| Compound | Symmetry | Method | Formation energy [eV/atom] |
|---|---|---|---|
| HgZn$_2$O$_3$ | Cm | DFT-PBEsol | -1.02 |
| GaVC2 | P63mc | PET-MAD-S 1.6 (machine-learned potential) | 0.25 |